Computed values

* SnGe4Pb (P3m1, trigonal): DFT (PBEsol) (remark: without LO-TO splitting) highest phonon wavenumber at q = 0 (without LO–TO splitting) 246 cm^-1
* Ag2In2Se3S (Pm, monoclinic), under uniaxial strain of -1% in the [010] direction: DFT (PBEsol) (remark: without LO-TO splitting) highest phonon wavenumber at q = 0 (without LO–TO splitting) 333 cm^-1
* Ta4CuGa (I422): DFT-LDA (remark: without LO-TO splitting) highest phonon wavenumber at q = 0 (without LO–TO splitting) 299 cm^-1
* CsKH2Cl4 (I422, tetragonal): HSE06 hybrid DFT (remark: without LO-TO splitting) highest phonon wavenumber at q = 0 (without LO–TO splitting) 846 cm^-1
* Y2In2Se (R-3m, rhombohedral): PET-OMat-S (machine-learned potential) (remark: without LO-TO splitting) highest phonon wavenumber at q = 0 (without LO–TO splitting) 191 cm^-1
* RbPtO6I (P312, trigonal), (11-20) plane strained biaxially by -0.8%: r2SCAN meta-GGA (remark: without LO-TO splitting) highest phonon wavenumber at q = 0 (without LO–TO splitting) 670 cm^-1
* CaCdSn2O6 (Imm2, orthorhombic): SevenNet-0+D3(BJ) (machine-learned potential) (remark: without LO-TO splitting) highest phonon wavenumber at q = 0 (without LO–TO splitting) 718 cm^-1
* In3AlTe6 (R3, rhombohedral): r2SCAN meta-GGA (remark: without LO-TO splitting) highest phonon wavenumber at q = 0 (without LO–TO splitting) 220 cm^-1
* Sr4N2HI (R-3m), on the lattice of Ba4N2HI: DFT (PBEsol) (remark: without LO-TO splitting) highest phonon wavenumber at q = 0 (without LO–TO splitting) 521 cm^-1
* CsRbK2I4 (P2/m, monoclinic): SevenNet-l3i5 (machine-learned potential) (remark: without LO-TO splitting) highest phonon wavenumber at q = 0 (without LO–TO splitting) 99 cm^-1
* CsTlK2I4 (P2/m, monoclinic): HSE06 hybrid DFT (remark: without LO-TO splitting) highest phonon wavenumber at q = 0 (without LO–TO splitting) 109 cm^-1
* GaAl3As4 (Pm, monoclinic): PET-OMAD-S (machine-learned potential) (remark: without LO-TO splitting) highest phonon wavenumber at q = 0 (without LO–TO splitting) 354 cm^-1
* KRbPdO2 (C2/m, monoclinic): r2SCAN meta-GGA (remark: without LO-TO splitting) highest phonon wavenumber at q = 0 (without LO–TO splitting) 524 cm^-1
* CsSrBiBr6 (P312), +1.6% biaxial strain in the (11-20) plane: DFT (PBEsol) (remark: without LO-TO splitting) highest phonon wavenumber at q = 0 (without LO–TO splitting) 160 cm^-1
* Al2SSe2 (Cc, monoclinic), (010) plane strained biaxially by +1%: DFT (PBEsol) (remark: without LO-TO splitting) highest phonon wavenumber at q = 0 (without LO–TO splitting) 481 cm^-1
* MgCd2Se2Te (Cm): DFT (PBEsol) (remark: without LO-TO splitting) highest phonon wavenumber at q = 0 (without LO–TO splitting) 276 cm^-1
* chalcopyrite-type CuPN2, under uniaxial strain of +2.4% in the [001] direction: r2SCAN meta-GGA (remark: without LO-TO splitting) highest phonon wavenumber at q = 0 (without LO–TO splitting) 1010 cm^-1
* CdInPSe (R3m): DFT (PBEsol) (remark: without LO-TO splitting) highest phonon wavenumber at q = 0 (without LO–TO splitting) 302 cm^-1
* SrCaPt2Mg (Imm2, orthorhombic): DFT (PBEsol) (remark: without LO-TO splitting) highest phonon wavenumber at q = 0 (without LO–TO splitting) 297 cm^-1
* InGeAlTe3 (P3m1, trigonal): DFT (PBEsol) (remark: without LO-TO splitting) highest phonon wavenumber at q = 0 (without LO–TO splitting) 254 cm^-1
* RbCd3ZnPAs2 (Pmm2, orthorhombic): DFT (PBEsol) (remark: without LO-TO splitting) highest phonon wavenumber at q = 0 (without LO–TO splitting) 253 cm^-1
* NiPbO3 (R3c, rhombohedral): r2SCAN meta-GGA (remark: doubtful: the cells may be in different spin or electronic states, so their differences needn't come from the stated change; without LO-TO splitting) highest phonon wavenumber at q = 0 (without LO–TO splitting) 516 cm^-1
* FrOsF6 (R-3m, rhombohedral): DFT (PBEsol) (remark: without LO-TO splitting) highest phonon wavenumber at q = 0 (without LO–TO splitting) 663 cm^-1
* LaAuIn2Si (Imm2): HSE06 hybrid DFT (remark: without LO-TO splitting) highest phonon wavenumber at q = 0 (without LO–TO splitting) 330 cm^-1
* PbSi6C7 (R3m, rhombohedral): PET-OMAD-S (machine-learned potential) (remark: without LO-TO splitting) highest phonon wavenumber at q = 0 (without LO–TO splitting) 893 cm^-1
* TiAgCo4 (F-43m): MACE-MPA-0 (machine-learned potential) (remark: without LO-TO splitting) highest phonon wavenumber at q = 0 (without LO–TO splitting) 298 cm^-1
* Sc2IrCu (Fm-3m, cubic), (110) plane strained biaxially by +2.4%: DFT (PBEsol) (remark: without LO-TO splitting) highest phonon wavenumber at q = 0 (without LO–TO splitting) 269 cm^-1
* Ag2CdGeS2Te2 (Fmm2, orthorhombic): DFT (PBEsol) (remark: without LO-TO splitting) highest phonon wavenumber at q = 0 (without LO–TO splitting) 313 cm^-1
* AlB3As4 (R3m, rhombohedral), under an applied pressure of 16 GPa: r2SCAN meta-GGA (remark: without LO-TO splitting) highest phonon wavenumber at q = 0 (without LO–TO splitting) 760 cm^-1
* TiSe2 (P63mc, hexagonal): optB88-vdW (remark: without LO-TO splitting) highest phonon wavenumber at q = 0 (without LO–TO splitting) 299 cm^-1
* MgZn4S4Se (R3m, rhombohedral), (0001) plane strained biaxially by +3%: DFT (PBEsol) (remark: without LO-TO splitting) highest phonon wavenumber at q = 0 (without LO–TO splitting) 371 cm^-1
* Ag3BiTe4 (C2/m, monoclinic): HSE06 hybrid DFT (remark: without LO-TO splitting) highest phonon wavenumber at q = 0 (without LO–TO splitting) 170 cm^-1